* TlCuNpSe3 [Cmcm]: r2SCAN+rVV10 net magnetization 0.00 Bohr magnetons per atom
* RbCdInP2 [C2/m]: r2SCAN+rVV10 electron effective mass for density of states calculations 0.18 m_e, Nc at 300 K 1.8e+18 cm⁻³, CB1–CB2 separation 0.86 eV, mh* 0.72 m_e, valence band DOS mass 1.9 m_e, effective density of states in the valence band at 300 K 6.5e+19 cm⁻³
* RbKHfTe3 [P2_1/m]: r2SCAN+rVV10 mean atomic volume 35.6 A^3/atom
* YMn2AlC [Cmcm]: DFT (r2SCAN) largest magnetic moment from the spin density integrated over an atomic sphere 2.44 μB, energy of the lowest competing magnetic order relative to the lowest altermagnetic order -131 meV per magnetic atom
* Rb2NiAuO4 [Cm]: r2SCAN+U energy separation to the next valence band of the same spin 0.32 eV
* CrGeSe3 [P2_1/m]: r2SCAN+rVV10 compression modulus 40 GPa
* TaNi15Cu4 [P4/mmm]: DFT (r2SCAN) plasma frequency 3.21 eV, Fermi velocity vF (rms) 2.47 ×10⁵ m/s, ρλ 14.8 ×10⁻¹⁶ Ω m², lowest plasma frequency ωp 2.39 eV, largest principal plasma frequency 3.55 eV, figure of merit ρλ along the optimal transport axis 12.5 ×10⁻¹⁶ Ω m²
* HfNiIrSn [F-43m]: DFT (r2SCAN) hafnium 5d occupation number per atom 3.1, centre of gravity of the occupied Hf 5d states with respect to the Fermi energy -3.43 eV, nickel 3d occupation number per atom 9.0, centre of gravity of the occupied Ni 3d states with respect to the Fermi energy -1.85 eV, iridium 5d occupation number per atom 8.1, centre of gravity of the occupied Ir 5d states with respect to the Fermi energy -3.39 eV
* Au2Zn2Sn [I4/mmm]: DFT (r2SCAN) tin 5p occupation number per atom 2.8, centre of gravity of the occupied Sn 5p states with respect to the Fermi energy -3.42 eV
* ZrRhCu2 [I-4m2]: DFT (r2SCAN) DOS at the Fermi level 0.43 per eV per atom
* La3TaN4 [Pmn2_1]: DFT (r2SCAN) nitrogen 2p occupation number per atom 4.0, centre of gravity of the occupied N 2p states with respect to the Fermi energy -4.04 eV
* B2 LuMg [Pm-3m]: DFT (r2SCAN) shear modulus μ 29.8 GPa, Young's modulus 74.0 GPa, Poisson's ratio σ 0.24, volumetric mass density 6.44 g/cm3, bulk modulus B 47.7 GPa, universal elastic anisotropy (AU) 3.2